Simulation summary

BiCaSbO6 [P312]
functional: HSE06
calculated least direct gap: 3.50 eV
calculated band gap with spin-orbit coupling: 3.26 eV

Mo3WSe8 [P-6m2]
functional: HSE06+D3
calculated least direct gap: 1.91 eV
density: 8.10 g/cm³
energy above competing phases: 1 meV/atom